Simulation summary

Compound & Symmetry & Case & Method & Remark & Result \\
\hline
rhombohedral Co-Al compound CoAl & R$\bar{3}$m & - & DFT-PBEsol & - & density of states within about 0.2 eV of the Fermi level 0.922 states/eV per atom; mean Fermi velocity 3.388 10⁵ m/s; spin polarisation near the Fermi level -27.34 %; largest spin moment on one atom 0.645 μB \\
MnP-type CrP & - & - & DFT-PBEsol & - & density of states within about 0.2 eV of the Fermi level 0.817 states/eV per atom \\
orthorhombic MnP(001) surface & - & 8.8 Å film & DFT (LDA) & - & density of states within about 0.2 eV of the Fermi level 0.743 states/eV per atom; spin polarisation near the Fermi level -22.42 %; largest spin moment on one atom 2.216 μB \\
tetragonal Ni-Ag-Cu-Al compound NiAgCu$_{2}$Al$_{2}$ & P4mm & - & AM05 & - & density of states within about 0.2 eV of the Fermi level 0.312 states/eV per atom \\
Na-Bi compound NaBi & - & (110) slab, about 14 Å thick ({100} on the underlying cubic axes), with Cd for the outermost Na & WC & doubtful & density of states within about 0.2 eV of the Fermi level 0.468 states/eV per atom \\
Te & - & (100) slab, about 11 Å thick, with S for the outermost Te & WC & - & density of states within about 0.2 eV of the Fermi level 0.576 states/eV per atom \\
TiSe & Pnma & (100) surface, 6.4 Å film & DFT-PBEsol & doubtful: the cells may differ in a second way, such as a distortion that only some of them made, so their differences needn't come from the stated change & density of states within about 0.2 eV of the Fermi level 0.911 states/eV per atom \\
Au3CuSn4 & C2/m & (100) surface, 5.5 Å film & PW91 & - & density of states within about 0.2 eV of the Fermi level 0.456 states/eV per atom \\
orthorhombic W$_{3}$GeSi$_{5}$(010) surface & Fmm2 & 6.8 Å film & r²SCAN+SOC & - & density of states within about 0.2 eV of the Fermi level 0.608 states/eV per atom \\
TaNb & Cmmm & (010) surface, 9.3 Å film & AM05 & - & density of states within about 0.2 eV of the Fermi level 1.327 states/eV per atom \\
hexagonal hafnium sulfide Hf$_{2}$S(10$\bar{1}$0) surface & P6$_{3}$/mmc & 8.7 Å film & DFT-PBEsol & - & density of states within about 0.2 eV of the Fermi level 0.877 states/eV per atom \\
face-centered cubic Sn(110) surface & - & 8.4 Å film & DFT (r2SCAN) & - & density of states within about 0.2 eV of the Fermi level 0.613 states/eV per atom \\
Pt-Pd compound Pt$_{2}$Pd$_{3}$ & - & (100) slab, about 8 Å thick ({211} on the underlying cubic axes), with Ni for the outermost Pd & DFT-PBE & - & density of states within about 0.2 eV of the Fermi level 1.742 states/eV per atom; spin polarisation near the Fermi level -37.67 %; largest spin moment on one atom 0.919 μB \\
hexagonal strontium chromium nitride Sr$_{3}$CrN$_{3}$(0001) surface & P6$_{3}$/m & 13.0 Å film & DFT (LDA) & doubtful: a reported test of magnetic order or of stability may not show what is said of it & density of states within about 0.2 eV of the Fermi level 0.250 states/eV per atom \\
tetragonal lithium iron arsenide LiFeAs(100) surface & P4/nmm & 3.7 Å film & DFT-PBE & doubtful & density of states within about 0.2 eV of the Fermi level 1.298 states/eV per atom \\
C54 TiSi$_{2}$ & - & - & vdW-DF-C09 & - & density of states within about 0.2 eV of the Fermi level 0.359 states/eV per atom \\
δ′-NbN(10$\bar{1}$0) surface & - & 5.1 Å film & DFT-PBEsol & - & density of states within about 0.2 eV of the Fermi level 0.797 states/eV per atom \\
orthorhombic barium silicide BaSi(100) surface & Cmcm & 9.9 Å film & optB88-vdW & - & density of states within about 0.2 eV of the Fermi level 0.688 states/eV per atom \\
titanium silicide TiSi & - & (001) slab, about 10 Å thick & DFT-PBEsol & - & density of states within about 0.2 eV of the Fermi level 0.843 states/eV per atom \\
bcc Tl(111) surface & - & 9.2 Å film & DFT-PBE & doubtful & density of states within about 0.2 eV of the Fermi level 0.270 states/eV per atom \\
monoclinic Nb-Co compound Nb$_{3}$Co$_{8}$(100) surface & C2/m & 12.0 Å film & DFT-PBE & - & density of states within about 0.2 eV of the Fermi level 1.230 states/eV per atom; spin polarisation near the Fermi level -43.14 %; largest spin moment on one atom 1.499 μB \\
cubic Ta-Nb compound TaNb$_{3}$(110) surface & Fm$\bar{3}$m & 9.3 Å film & DFT (LDA) & - & density of states within about 0.2 eV of the Fermi level 1.292 states/eV per atom \\
cubic barium platinum silicide BaPtSi(001) surface & P2$_{1}$3 & 6.6 Å film & DFT-PBEsol & - & density of states within about 0.2 eV of the Fermi level 0.456 states/eV per atom \\
L11 PtCu & R-3m & (10-10) surface, 4.7 Å film & vdW-DF-C09 & - & density of states within about 0.2 eV of the Fermi level 0.866 states/eV per atom \\
orthorhombic Ni-Al compound NiAl$_{5}$ & Cmmm & - & revPBE & - & density of states within about 0.2 eV of the Fermi level 0.451 states/eV per atom \\
orthorhombic tungsten molybdenum oxide WMoO$_{5}$ & Amm2 & - & DFT (r2SCAN) & - & density of states within about 0.2 eV of the Fermi level 0.288 states/eV per atom \\
orthorhombic TiGeSi(110) surface & Fdd2 & 6.4 Å film & DFT (r2SCAN) & - & density of states within about 0.2 eV of the Fermi level 0.576 states/eV per atom \\
Sn$_{3}$Ge$_{3}$H$_{2}$ & - & 2D slab & DFT (LDA) & - & density of states within about 0.2 eV of the Fermi level 0.047 states/eV per atom \\
YMg$_{2}$ Laves phase(10$\bar{1}$0) surface & - & 15.6 Å film & DFT (r2SCAN) & - & density of states within about 0.2 eV of the Fermi level 0.976 states/eV per atom \\
ZrCo6Ge6 & P6/mmm & (10-11) surface, 11.5 Å film & DFT (r2SCAN) & - & density of states within about 0.2 eV of the Fermi level 0.597 states/eV per atom \\
tetragonal Hf-Au compound Hf$_{2}$Au(110) surface & I4/mmm & 11.3 Å film & DFT-PBEsol & - & density of states within about 0.2 eV of the Fermi level 1.097 states/eV per atom \\
LaPt2GeSi & P4/nmm & (100) surface, 6.5 Å film & DFT-PBEsol & - & density of states within about 0.2 eV of the Fermi level 0.641 states/eV per atom \\